Simulation summary

compound  symmetry  case  method  volume [Å^3/atom]
AgRuRh2Co2  Pm  2 + 2 superlattice  PET-OMat-S (machine-learned potential)  14